[r2SCAN+rVV10] single Hf atom on suspended monolayer h-BN with a six-atom nanopore (one ring missing), 6 rim atoms each saturated by one H, at the transition state for passing through: shortest Hf-B distance = 2.41 Å, deformation energy of the sheet = 2.89 eV